Simulation summary

- In₄GaAlN₆ (space group P3m1): GGA-PBE (remark: doubtful: it includes the strain energy of another functional's geometry) formation enthalpy -0.11 eV/atom
- orthorhombic Ga$_{2}$InP$_{3}$(010) surface (space group Imm2), thickness t = 17.7 Å: GGA-PBE CBM depth below vacuum 4.39 eV
- cubic MnSe(001) surface (space group Fm$\bar{3}$m), thickness t = 12.8 Å: r2SCAN meta-GGA net spin moment 2.37 Bohr magnetons per atom
- In3GaSe4 (space group Cm), sheet, 1 layer: PBE+D4 (remark: doubtful: it includes the strain energy of another functional's geometry) formation enthalpy -0.42 eV/atom
- monoclinic TiHfSe$_{2}$Te$_{2}$ (space group Pm), 2D sheet, 2-layer-thick film: rev-vdW-DF2 (remark: doubtful) work function 5.14 eV
- Ti3Co2PdGe3 (space group Amm2): GGA-PBE net spin moment 0.12 Bohr magnetons per atom
- monoclinic MoWS$_{2}$Se$_{2}$ (space group Cm): PBE+D3(BJ) harmonic average of the effective mass of holes over crystal directions 0.788 m_e
- tetragonal Ga$_{4}$NAs$_{3}$ (space group I$\bar{4}$2m): GFN1-xTB (tight binding) volume per atom 20.6 A^3/atom
- C (space group Fd-3m), (111) surface, 10.3 Å film, hydrogen-capped: r2SCAN+rVV10 VBM depth below vacuum 3.64 eV
- tetragonal BiGa(100) surface (space group P4/nmm), thickness t = 4.7 Å: BLYP work function 3.82 eV
- monoclinic Mg$_{2}$Cs$_{2}$Cl$_{3}$I$_{3}$ (space group Pm): GGA-PBEsol m$_{e}$* 0.31 m_e
- Mo3ReS4Te4 (space group Pm), neutral Te vacancy (site 2 of 4), 24-atom cell, from the pure elements: PBE+D3(BJ) defect formation enthalpy ΔH$_{f}$ 1.92 eV
- PbSnSeTe (space group R3m), (11-20) surface, 4.4 Å film: HSEsol calculated direct band gap 1.648 eV
- hexagonal HgCaGeSe$_{3}$ (space group P$\bar{6}$), point defect In$_{Ge}$, site fraction 1/6: GGA-PBE substitution energy -0.39 eV
- cubic In$_{7}$Pt$_{3}$ (space group Im$\bar{3}$m), neutral point defect V$_{In}$ (7-fold site), 40-atom supercell: GGA-PBEsol mean density of states in a window of roughly ±0.4 eV centred on E$_{F}$ 0.316 states/eV per atom
- trigonal MoVN$_{2}$ (space group P$\bar{3}$m1): GGA-PBE mean density of states in a window of roughly ±0.2 eV centred on E$_{F}$ 0.470 states/eV per atom, average Fermi velocity 4.948 10⁵ m/s
- tetragonal Rh$_{6}$YLaB$_{2}$ (space group P4/mmm), point defect Ir$_{Rh}$ (site 3 of 3), with 16.7% iridium: GGA-PBE (remark: doubtful) mean density of states in a window of roughly ±0.4 eV centred on E$_{F}$ 0.544 states/eV per atom
- trigonal ZrHf$_{2}$S$_{6}$ (space group P$\bar{3}$1m), 2D sheet, 2-layer-thick film: DFT-LDA VBM depth below vacuum 6.49 eV
- bcc Fe (space group Im-3m), (110) surface, 5.9 Å film: GGA-PBEsol (remark: doubtful) DOS spin polarization near E$_{F}$ -17.30 %
- Cd3HgZnTe5 (space group Cm): GGA-PBEsol shortest interatomic contact 2.632 Å
- rhombohedral CuAgBr$_{2}$(11$\bar{2}$0) surface (space group R3m), thickness t = 6.3 Å: PET-OMat-S (machine-learned potential) surface energy σ 0.00 J/m²
- orthorhombic CoPtFe$_{2}$(110) surface (space group Pmmm), thickness t = 8.5 Å: GGA-PBEsol mean density of states in a window of roughly ±0.2 eV centred on E$_{F}$ 0.887 states/eV per atom, DOS spin polarization near E$_{F}$ -61.26 %, largest on-site spin moment 2.927 μ_B
- hexagonal Ti$_{4}$Cu$_{4}$Na$_{8}$S$_{15}$Cl (space group P$\bar{6}$m2): r2SCAN meta-GGA mean density of states in a window of roughly ±0.4 eV centred on E$_{F}$ 0.462 states/eV per atom
- monoclinic MoHfS$_{4}$ (space group Pm), 2D sheet, 1L nanosheet: DFT-LDA work function 6.44 eV